Calculated properties

DFT (r2SCAN) predicts that an O atom (bonded to 2 In and 1 Ga at 1.81 to 2.14 Å) in amorphous InGaZnO$_4$ with a low mass density of 5.53 g cm⁻³ (defect-free, quenched sample 1) (remark: such values missed their lab check; a learned potential made the glass) has an oxygen-17 quadrupolar coupling C_Q of 4.84 MHz and an asymmetry parameter of the nuclear quadrupole interaction of 0.68.